DFT results

| formula | system | functional | remark | result |
|---|---|---|---|---|
| S at the fcc Cu Σ5 (310)[001] symmetric tilt GB | energetically preferred site, 0.81 nm² of boundary area per solute atom | DFT-r2SCAN | - | shortest S-Cu distance from the solute 2.25 Å; Bader charge of the S solute -0.79 e; Voronoi volume of the S solute 12.4 Å³ |
| S at the Cu(001)/TiN(001) coincidence interface | preferred site, area per solute 0.83 nm², surface cell ratio 13:9, relative rotation 33.7°, residual TiN strain 1.5% / 1.5% | DFT-r2SCAN | an idealized interface, with no sites tried inside the TiN | shortest S-Cu distance from the solute 2.28 Å; shortest S-Ti distance from the solute 2.56 Å; shortest S-N distance from the solute 3.14 Å; Bader charge of the S solute -0.88 e; Voronoi volume of the S solute 13.0 Å³ |